Calculated properties

When trigonal ReAl15C8 (P3m1) is calculated with hybrid DFT (HSE06), the calculated E_gap is 0.0 eV.
We ran DFT (r2SCAN) on orthorhombic Sc2Rh5Sb (Pbam) and found that its formation energy per atom is -0.9 eV/atom.